Simulation summary

At the optB88-vdW level, Cu₆SnTeS₈ (space group F4̄3m) shows a N(E) within ~0.4 eV of EF of 0.557 states/eV per atom.
At the HSE06 hybrid DFT level, MnCoNi14 (space group Amm2) shows a N(E) within ~0.4 eV of EF of 0.316 states/eV per atom, a spin polarization near EF of -26.81 % and a highest spin magnetic moment among all atomic sites of 3.834 μB.